DFT-r2SCAN gives the NiCoV6 (221) surface (Pm-3) (spin-paired calculation) a surface energy of 3.21 J/m2.

DFT-r2SCAN gives the Ta6Sr3Si4O26 (0001) surface (P-62m) a surface energy of 0.91 J/m2.

r²SCAN+rVV10 gives the HgCu2SiTeS3 (11-1) surface (Cm) (remark: may be polar) a surface energy of 0.57 J/m2.

r²SCAN+U gives the NiAs2O4 (110) surface (P4_2/mbc) a surface energy of 0.36 J/m2.

DFT-r2SCAN predicts that the (112) surface of AgCu2SbSe4 (I-42m) has a surface energy of 0.31 J/m2.

DFT-PBEsol predicts that the Bi2ZnSr (118) surface (I4/mmm) has a surface energy of 0.56 J/m2.

r²SCAN+rVV10 gives the Zn2Hg2TeS3 (101) surface (C2) a surface energy of 0.42 J/m2.

DFT-r2SCAN gives the In2ZnSiN4 (101) surface (I-42m) a surface energy of 1.99 J/m2.

DFT-r2SCAN gives the Cu13Mn3 (100) surface (Im-3m) a surface energy of 1.62 J/m2.

r²SCAN+rVV10 predicts that the Au3AsSe4 (010) surface (Pmn2_1) has a surface energy of 0.18 J/m2.

DFT-PBEsol gives the Al3NiZr2 (21-31) surface (R-3m) (spin-paired calculation) a surface energy of 2.10 J/m2.

DFT-r2SCAN predicts that the AlLiSi (331) surface (F-43m) (remark: may be polar) has a surface energy of 0.96 J/m2.

DFT-r2SCAN predicts that the (100) surface of Ca3GaAs3 (Pnma) has a surface energy of 0.53 J/m2.

r²SCAN+D4 gives the Ac2Ge2Te (01-18) surface (R-3m) a surface energy of 0.88 J/m2.

r²SCAN+rVV10 gives the (110) surface of K2Te3 (Cmc21) a surface energy of 0.28 J/m2.

r²SCAN+rVV10 gives the (111) surface of ZnAl2Si (P4/mmm) a surface energy of 0.83 J/m2.

DFT-r2SCAN gives the (001) surface of TiFe14Si (Cmmm) a surface energy of 2.26 J/m2.

DFT-PBEsol gives the (112) surface of ZrNbSi (I4/mmm) a surface energy of 2.18 J/m2.

DFT-r2SCAN gives the Al4SiO8 (001) surface (C2/m) a surface energy of 1.23 J/m2.

r²SCAN+rVV10 gives the ordered MgTe0.25S0.75 (11-23) surface (R3m) a surface energy of 0.70 J/m2.

DFT-r2SCAN predicts that the (0001) surface of NaZr3Te6 (P-31m) has a surface energy of 0.15 J/m2.

DFT-r2SCAN predicts that the AuSi (010) surface (Cmcm) has a surface energy of 0.95 J/m2.

DFT-r2SCAN gives the (110) surface of Ca2Y2O5 (Cmce) (remark: may be polar) a surface energy of 1.52 J/m2.

r²SCAN+rVV10 gives the Bi2CuZr6 (10-10) surface (P-62m) a surface energy of 1.65 J/m2.

DFT-r2SCAN gives the Ir7Mo (110) surface (Fm-3m) a surface energy of 3.14 J/m2.

DFT-r2SCAN gives the Ga8Co3Y3 (001) surface (Immm) a surface energy of 1.21 J/m2.

DFT-r2SCAN gives the D019 InNi3 (11-20) surface a surface energy of 1.54 J/m2.

r²SCAN+rVV10 predicts that the antifluorite K2O (111) surface (Fm-3m) has a surface energy of 0.32 J/m2.

DFT-r2SCAN predicts that the Zr3SrN4 (0001) surface (R-3m) has a surface energy of 1.21 J/m2.

DFT-r2SCAN predicts that the InPtNd (10-11) surface (P-62m) has a surface energy of 1.20 J/m2.

DFT-r2SCAN predicts that the Pt3La2Ge (102) surface (Pmm2) has a surface energy of 0.96 J/m2.

DFT-r2SCAN gives the ordered Hf0.2Zr0.8N (001) surface (I4/m) a surface energy of 1.59 J/m2.